Calculated properties

formula  space group  case  method  remark  result  experiment
MnB4  -  (010) film, about 11 Å thick  HISS  doubtful  density of states within about 0.2 eV of the Fermi energy 0.082 states/eV per atom  -
Al1 Ca1 Ga1 S4  C2/c  substitutional Sn impurity at the Ga site (SnGa), 1 in 6  PBEsol+D3  -  net spin magnetisation per cell 0.933 Bohr magnetons; highest spin moment of any atom 0.147 Bohr magnetons  -
C1 Hf4 N1  I41md  substitutional O impurity at the N site (ON), 1 in 6  HSE06 hybrid DFT  doubtful: it includes the strain energy of another functional's geometry  substitution energy E_sub -1.45 eV  -
Re3P4  P-1  neutral Re vacancy (6-fold site), 35-atom cell, Re-rich  PET-OMat-S (machine-learned potential)  -  formation energy 1.66 eV  -
C1 Zr2(11-20) slab  R-3m  8.3 Å film  HSE06 hybrid DFT  doubtful: it includes the strain energy of another functional's geometry  surface energy γ 2.65 J m⁻²  -
Ge1 Ta1 Ti1  I4/mmm  -  r2SCAN+SOC  -  density of states within about 0.2 eV of the Fermi energy 0.526 states/eV per atom  -
MgCd3SeTe3  Amm2  -  BEEF-vdW  -  theoretical largest energy gap near the Fermi level 0.760 eV; theoretical E_LUMO − E_HOMO 0.760 eV  -
AlB2-type TaB2(10-11) slab  -  8.3 Å film  DFT (PBEsol)  -  vacuum work function 4.47 eV  TaB2 (P6/mmm): work function 4.06 eV (extrapolated to 0 K from linear high-temperature dependence)
Ag6 Au5 Zn1  Immm  -  DFT (PBEsol)  -  average volume per atom 16.6 Å3/atom  -
Ca1 F2 Sr1(11-20) slab  R-3m  12.3 Å film  SOGGA  -  theoretical band gap E_g 0.00 eV  -
Ag6 As2 Sr1  P4/mmm  neutral Sr-on-Ag antisite (SrAg) (site 3 of 3), 36-atom cell, from the pure elements  HSE06 hybrid DFT  doubtful: it includes the strain energy of another functional's geometry  formation energy -0.35 eV  -
Nb4CrN5  I4/m  (100) surface, 6.9 Å film  HSE06 hybrid DFT  -  vacuum work function 3.01 eV  -
RaTe  Fm-3m  -  DFT (PBEsol)  -  G_VRH 16.07 GPa; VRH-averaged elastic modulus E 40.93 GPa; elastic stiffness constant C11 73.30 GPa; elastic stiffness constant C12 8.55 GPa; elastic stiffness constant C44 9.64 GPa; VRH Poisson's ratio 0.274  -
La2 O2 Pd1  I4/mmm  -  r2SCAN meta-GGA  -  theoretical E_g^dir 0.563 eV  -
C3 Ta2 W1(001) slab  I4/mmm  6.6 Å film  r2SCAN+rVV10+SOC  doubtful: it includes the strain energy of another functional's geometry  surface energy γ 1.82 J m⁻²  -
Nb2B3  Cmcm  (001) surface, 6.2 Å film  DFT (PBEsol)  -  surface energy γ 3.47 J m⁻²  -